Computed values

Within DFT-r2SCAN, Ag2FeCuSb2O8 (P-4, no. 81) is found to have a c13 of 43.22 GPa, a c33 of 38.90 GPa, a c44 of 10.27 GPa, a maximum spin magnetic moment on a single atom of 3.606 μ_B, a VRH Poisson's ratio of 0.379 and an aggregate compressional wave velocity VP of 3.686 km/s.

Ir8Fe (I4/mmm) was studied in DFT-PBEsol, where its c13 equals 236.8 GPa, its c33 equals 589.0 GPa, its c44 equals 268.3 GPa, its maximum spin magnetic moment on a single atom equals 2.059 μ_B, its VRH Poisson's ratio equals 0.236 and its aggregate compressional wave velocity VP equals 5.541 km/s.

BaGe3O4 (P-62c) (on the lattice of BaSn3O4) was studied in DFT-r2SCAN, where its c13 equals -0.14 GPa, its c33 equals 113.3 GPa, its c44 equals 30.80 GPa and its VRH Poisson's ratio equals 0.131.

MgPd2Ag (P4/mmm, no. 123) was studied in DFT-r2SCAN, where its c13 equals 117.1 GPa, its c33 equals 143.8 GPa, its c44 equals 77.54 GPa, its VRH Poisson's ratio equals 0.345, its aggregate compressional wave velocity VP equals 4.475 km/s and its shear sound speed (polycrystalline) equals 2.175 km/s.

ordered Cs0.5K0.5CaSb (P4mm, no. 99) was studied in DFT-PBEsol, where its c13 equals 13.67 GPa, its c33 equals 29.58 GPa, its c44 equals 4.50 GPa, its median optical transition energy equals 3.306 eV, its VRH Poisson's ratio equals 0.308 and its aggregate compressional wave velocity VP equals 2.975 km/s.

Within DFT-r2SCAN, Rb2AgCuTe2 (P-6m2, no. 187) is found to have a c13 of 11.28 GPa, a c33 of 32.97 GPa, a c44 of 13.12 GPa, a VRH Poisson's ratio of 0.256, an aggregate compressional wave velocity VP of 3.164 km/s and a shear sound speed (polycrystalline) of 1.812 km/s.

Within DFT-r2SCAN, BiInF6 (R-3, no. 148) is found to have a c13 of 18.79 GPa, a c33 of 54.41 GPa, a c44 of 29.58 GPa, an aggregate compressional wave velocity VP of 2.490 km/s, a shear sound speed (polycrystalline) of 1.583 km/s and a Debye characteristic temperature from elastic data of 203.7 K.

Within DFT-PBEsol, Co4RuNi (P-6m2) is found to have a c13 of 143.9 GPa, a c33 of 450.3 GPa, a c44 of 110.2 GPa, a maximum spin magnetic moment on a single atom of 1.712 μ_B, a VRH Poisson's ratio of 0.291 and an aggregate compressional wave velocity VP of 6.443 km/s.